Computed values

Compound; Space group; System; Functional; Pd nearest-neighbour distance at the dislocation core [angstrom]; Löwdin Q(Pd), core site [e]; Distance of the lowest-energy site from the dislocation core centre [angstrom]; Excess Voronoi volume of the lowest-energy site, evaluated in the undecorated dislocation core [%]
cubic Mo; Im-3m; Pd on Mo's site at the ⟨100⟩ edge dislocation, Burgers vector ⟨100⟩, line along ⟨011⟩, glide plane (011), one defect per 8.9 Å of line; DFT (PBEsol); 2.57; 0.29; 1.6; -6.2